Task: estimate the r2SCAN+U result for CrTiO<sub>4</sub> [#109].
Answer: N(E<sub>F</sub>) 0.038 per eV per atom

Task: estimate the r2SCAN+rVV10 result for MgMn2Rh2P4 [P21/m].
Answer: N(E<sub>F</sub>) 0.395 per eV per atom

Task: estimate the r2SCAN+rVV10 result for CuGaGeP3 [P-1].
Answer: N(E<sub>F</sub>) 0.15 per eV per atom

Q: What does r2SCAN+rVV10 give for IrWO<sub>5</sub> [#2]?
A: The N(E<sub>F</sub>) is 0.23 per eV per atom.

Q: What does r²SCAN give for LuMoGe [#62]?
A: The N(E<sub>F</sub>) is 0.41 per eV per atom.

Q: What does r2SCAN+U give for CuNi<sub>2</sub>CrO<sub>6</sub> [#11]?
A: The N(E<sub>F</sub>) is 0.042 per eV per atom.

Task: estimate the r²SCAN result for BaTi2PdAs4 [Pbcm].
Answer: N(E<sub>F</sub>) 0.325 per eV per atom